Simulation summary

tetragonal RhNiP in P4/nmm by PBEsol+DMFT => maximum dynamically screened moment of a d shell in the paramagnetic state 0.025 μB, max. d-shell μ_inst 1.188 μB, m*/m_band 1.145
monoclinic ZrW2S5Se in Cm by optPBE-vdW => lowest ω_opt(Γ) (< 0 if imaginary) 52.13 cm-1
TiNbVBi in I4/mmm by LDA => density of states within about 0.2 eV of the Fermi energy 0.814 states/eV per atom
trigonal Pt2Zn2Si in P-3m1 by PBEsol => lowest ω_opt(Γ) (< 0 if imaginary) 111.1 cm-1, basal-plane resistivity due to electron-phonon scattering at 300 K 10.95 μΩ cm, ρc (phonon-limited, 300 K) 19.79 μΩ cm, electron-phonon coupling constant λ 0.424, average distance an electron travels between collisions at 300 K 8.967 nm
SrAl2S4 in I422, -1.6% biaxial strain in the (110) plane by PBEsol+D3(BJ) => atomic volume 21 Å3/atom
α-silicon nitride, +4.5% biaxial strain in (11-20), no Poisson relaxation by GFN1-xTB (tight binding) => energy relative to the unstrained structure 59.64 meV/atom, half-trace of the in-plane stress tensor (compression negative) 16.93 GPa
orthorhombic Li2BeS2 in Ibam by PBEsol (remark: doubtful) => electron band mass 0.84 mₑ
Au5Ag in P-62m, +0.75% shear strain between [0001] and [11-20] by r2SCAN => average nearest-neighbor distance 2.896 Å, distance from gold to the closest atom in its first coordination shell 2.896 Å, longest Au bond length in the first coordination shell 2.945 Å
tetragonal AgSbSn2 in P4/mmm by PBEsol => atomic volume 24 Å3/atom
trigonal ordered Hg0.125Zn0.875Te in P3m1 by RS-DDH => calculated smallest direct gap 1.312 eV
InGa4Sb5 in I-4m2 by r2SCAN => atomic volume 30 Å3/atom
Ta5Ru in Cmmm by HSE06 => atomic volume 17 Å3/atom
ScAgCuIn in F-43m, -2% biaxial strain in the (001) plane by PBEsol (remark: without LO-TO splitting) => highest-frequency Γ mode without LO–TO splitting 222 cm-1
hexagonal Hf4InPtN2 in P-6m2 by PBEsol+SOC (remark: doubtful: it includes the strain energy of another functional's geometry) => ΔEf -1.3 eV atom⁻¹
Sc2SbS in R3m by HSE06 (remark: doubtful: it includes the strain energy of another functional's geometry) => ΔEf -1.4 eV atom⁻¹
tetragonal Ta2AsPO10 in P-4m2 by r2SCAN+D3(BJ) => directionally averaged hole effective mass (harmonic mean) 1.918 mₑ
BeZnS2 in Pmn21 by PBEsol => ΔEf -0.9 eV atom⁻¹
rhombohedral VMo4 in R-3m by PBEsol+DMFT => maximum dynamically screened moment of a d shell in the paramagnetic state 0.126 μB, max. d-shell μ_inst 1.831 μB, m*/m_band 1.139
hexagonal HfCu2 in P6/mmm, under biaxial strain of +0.75% in the (0001) plane by SG4 => atomic volume 15 Å3/atom
hexagonal HfZr2 in P6/mmm, under biaxial strain of -0.5% in the (0001) plane by HSE03 => density of states within about 0.2 eV of the Fermi energy 0.567 states/eV per atom, Fermi-surface average of vF 3.675 10⁵ m/s, energy relative to the unstrained structure 0.845 meV/atom, half-trace of the in-plane stress tensor (compression negative) -1.238 GPa
ZnBeSe2 in I-42d by SG4 => ε∞ (isotropic average) 6.771, mean long-wavelength refractive index 2.602, extraordinary minus ordinary refractive index -0.037
rhombohedral Sc2Co3Ga in R-3m, pressure: 5 GPa by r2SCAN+SOC => calculated energy band gap 0.0 eV
monoclinic Sc3In3Ga2N8 in P2/m by PBEsol (remark: without LO-TO splitting) => highest-frequency Γ mode without LO–TO splitting 627 cm-1
trigonal Ti5MoC3N3 in P3m1 by HISS => calculated energy band gap 0.0 eV
orthorhombic GeB in Iba2, keeping the GeC lattice by PBEsol => density of states within about 0.2 eV of the Fermi energy 0.300 states/eV per atom
hexagonal La3ZnAl3Si2 in P-62m by r2SCAN => basal-plane resistivity due to electron-phonon scattering at 300 K 88.78 μΩ cm, ρc (phonon-limited, 300 K) 115.5 μΩ cm, electron-phonon coupling constant λ 0.480, average distance an electron travels between collisions at 300 K 4.148 nm
monoclinic Ca2Sc2O5 in C2/m by r2SCAN+D3(BJ) (remark: doubtful) => directionally averaged hole effective mass (harmonic mean) 1.447 mₑ
cubic PtCo3 in Pm-3m by r2SCAN => calculated energy band gap 0.0 eV
skutterudite cobalt triantimonide by PBEsol => lowest ω_opt(Γ) (< 0 if imaginary) 78.57 cm-1, directionally averaged lattice thermal conductivity κL at 300 K 11.38 W/mK, isotopically pure lattice thermal conductivity κ_pure at 300 K, averaged over x, y and z 11.51 W/mK; vs expt.: thermal conductivity 5 W/(m K) (skutterudite, 300 K)
FeSi-type RuGe, under biaxial strain of +0.75% in the (111) plane by PBEsol => atomic volume 14 Å3/atom
CaSc2ZrO6 in R3, at 2.5 GPa by HSE03 => calculated energy band gap 5.9 eV
rhombohedral Mg3GeN3 in R-3 by PBEsol => atomic volume 13 Å3/atom